{"compound": "bare MgO(100) surface", "system": "one impact of a neutral 25 eV Ar atom, incident along the normal, aimed at a point 0.1 Å from the middle of the widest gap between the top atoms, on a line that passes 1.40 Å from O at the top and 1.45 Å from Mg at the top, slab at 0 K, depths below the host's highest atom, negative above it", "method": "r²SCAN molecular dynamics", "remark": "the total energy wasn't well conserved; one trajectory, not a mean", "instantaneous slab kinetic energy (t = 1.2 fs) [eV]": 0.00, "instantaneous slab kinetic energy (t = 7.1 fs) [eV]": 0.00, "instantaneous slab kinetic energy (t = 13 fs) [eV]": 0.00, "instantaneous slab kinetic energy (t = 19 fs) [eV]": 0.04, "instantaneous slab kinetic energy (t = 25.5 fs) [eV]": 1.01, "instantaneous slab kinetic energy (t = 28.6 fs) [eV]": 2.96}